[r2SCAN+D3(BJ)] ordered W0.5Mo0.5SSe (Cm, monoclinic), sheet, 3 ML: directional harmonic mean hole mass ⟨1/m_h*⟩⁻¹ = 0.928 m0
[RPBE] RbCdCl3 (Pm-3m, cubic) (remark: doubtful): directional harmonic mean hole mass ⟨1/m_h*⟩⁻¹ = 0.655 m0